* α-cristobalite SiO$_{2}$(101) with 4.9 single Si-OH groups per nm², reaction O-SiMe3* + NH2 → O-SiMe2(CH2)* + NH3 (hydrogen abstraction by a radical; following O-H* + SiMe3(NMe2) → O-SiMe3* + HNMe2; the grafted Si is bonded to one O of the surface), 1.63 nm² simulation cell: rev-vdW-DF2//r2SCAN+rVV10 (remark: not checked against measurements) reactant adsorption energy (negative if bound) -0.47 eV, energy change on going from the separated reactants to the separated products -0.40 eV, reaction energy to the adsorbed product state, referenced to the separated reactants, before desorption -0.55 eV, desorption energy of the gaseous product 0.15 eV
* otherwise chlorine-covered germanium (001)-(2×1) surface, reaction BH3(g) → BH2* + H* (dissociative adsorption) at the two atoms of one dimer (bare Ge and bare Ge), 2.56 nm² simulation cell: HSE06-D3(BJ)//r2SCAN+rVV10 with a ωB97M-V cluster correction (remark: not checked against measurements) reactant adsorption energy (negative if bound) -1.28 eV
* 4H-SiC(0001) with one OH bonded to every surface silicon atom, etch step (*C)3Si(OH) + HCl(g) → (*C)3SiCl + H2O(g) (HCl replacing OH), lateral cell size: 0.98 nm²: rev-vdW-DF2//r2SCAN+rVV10 (remark: not checked against measurements; on the hexagonally stacked one of this polytype's two terraces) E$_{ads}$ of the reactant (negative if bound) -0.30 eV, ΣE(isolated products) − ΣE(isolated reactants) 0.37 eV, E(adsorbed products) − E(separated reactants) -0.09 eV, desorption energy of the gas-phase product 0.46 eV
* clean Si$_{0.5}$Ge$_{0.5}$(001)-(2×1) at the in-plane lattice constant of Si (−2.0% strain), reaction PH3(g) → PH2* + H* (dissociative adsorption) at the two atoms of one dimer (bare Si and bare Si), 2.36 nm² simulation cell: RPBE//r2SCAN+rVV10 (remark: not checked against measurements; one random arrangement of the alloy) reactant adsorption energy (negative if bound) -0.73 eV, energy change on going from the separated reactants to the product -1.61 eV
* Si(110) with a monolayer of H (one on each outermost Si atom), etch step (*Si)(*SiH)SiCl2 + HCl(g) → (*Si)SiCl3 + *SiH2 (HCl breaking the Si-Si chain bond; once the site has reacted with 1 HCl), lateral cell size: 1.25 nm²: RPBE//r2SCAN+rVV10 (remark: not checked against measurements) E$_{ads}$ of the reactant (negative if bound) 0.02 eV, E$_{rxn}$ (product minus isolated reactants) 1.02 eV
* β-Si3N4(0001) with 6.0 NH2 and 6.0 NH per nm², etch step (*N)2(*NH)Si(OH) + H2O(g) → (*N)2Si(OH)2···*NH2 (H2O adding across the Si-N back bond (to *NH)), 1.50 nm² cell: rev-vdW-DF2//r2SCAN+rVV10 (remark: not checked against measurements) E$_{ads}$ of the reactant (negative if bound) -0.53 eV, E$_{rxn}$ (product minus isolated reactants) 0.98 eV
* hydroxylated monoclinic HfO$_{2}$($\bar{1}$11) with 2.3 terminal and 2.3 bridging OH/nm², reaction O-H* + SiMe3Cl → O-SiMe3* + HCl (first ligand exchange), 1.31 nm² simulation cell: RPBE//r2SCAN+rVV10 (remark: not checked against measurements) reactant adsorption energy (negative if bound) 0.31 eV, energy change on going from the separated reactants to the separated products 0.39 eV, reaction energy to the adsorbed product state, referenced to the separated reactants, before desorption 0.40 eV, desorption energy of the gaseous product -0.01 eV
* clean GaAs (110), reaction SiH4(g) → SiH3* + H* (dissociative adsorption; SiH3 goes to the As atom and H to the Ga atom) at two bonded surface atoms (bare Ga and bare As), 1.35 nm² simulation cell: ωB97M-V//r2SCAN+rVV10 (remark: not checked against measurements) reactant adsorption energy (negative if bound) -0.39 eV, energy change on going from the separated reactants to the product -0.72 eV